Calculated properties

Calculations on CuInGa4S8 [P-42m] with HSE06 hybrid DFT yield a calculated smallest direct gap of 2.141 eV.

Calculations on Cd3HgZn3Te7 [R3m] with HSE06 hybrid DFT yield a calculated smallest direct gap of 1.124 eV.

Calculations on ordered InSe0.5S0.5 [Cm] (-2% uniaxial strain along [010]) with HSE06+D3(BJ) yield a calculated smallest direct gap of 2.258 eV.

With Hartree-Fock, we obtain for InScB2As4 [I-42m] a calculated smallest direct gap of 5.512 eV.

Calculations on TaPtGa [F-43m] (+2% uniaxial strain along [110]) with HSE06 hybrid DFT yield a calculated smallest direct gap of 1.530 eV.

Calculations on YAlN2 [P3m1] (+3% uniaxial strain along [1-100]) with HSE06 hybrid DFT yield a calculated smallest direct gap of 3.368 eV.

Calculations on SrLaAgSe3 [Cmcm] with PBE0 yield a calculated smallest direct gap of 3.230 eV.

Calculations on fergusonite LuNbO4 [C2/c] with TASK yield a calculated smallest direct gap of 4.808 eV.

Calculations on Mg2GeSe4 [Fd-3m] (at 4.5 GPa) with PBE0 yield a calculated smallest direct gap of 1.023 eV. In experiments on Mg2GeSe4 (orthorhombic, Pnma) at ambient pressure, the band gap is 2.02 eV (single crystal).

With GFN1-xTB (tight binding), we obtain for HfSi5C6 [R3] (+3% biaxial strain in the (0001) plane, other dimensions held) a calculated smallest direct gap of 1.560 eV.

Calculations on InAl3P2SbAs [Amm2] (at 6 GPa) with HISS+SOC yield a calculated smallest direct gap of 0.828 eV.

Calculations on B2PN [R3m] with PBE0 yield a calculated smallest direct gap of 3.098 eV.